Computed values

- Pd5Cd (No. 12): DFT (r2SCAN) shear modulus 44 GPa, Young's modulus 122 GPa
- BiAl5Si2Te4 (C2/m): r²SCAN+D4 volume 29.7 Å³/atom